According to rVV10, MnAsS4 (space group C2/m, #12) has an electronic DOS in a window of about ±0.2 eV centered on the Fermi energy of 0.173 states/eV per atom, a near-EF spin polarization of 0.35 %, a G_Hill of 24.44 GPa, an E_Hill of 61.50 GPa, a maximum local spin moment of 2.454 μB and a Hill-averaged Poisson ratio of 0.258.